First-principles data

formula	space group	method	remark	alloy formation enthalpy from the I4/m parent compounds ZnTe and CdTe [meV/atom]
ordered Zn₀.₆₂₅Cd₀.₃₇₅Te	P1	DFT (r2SCAN)	doubtful: it includes the strain energy of another functional's geometry	10.67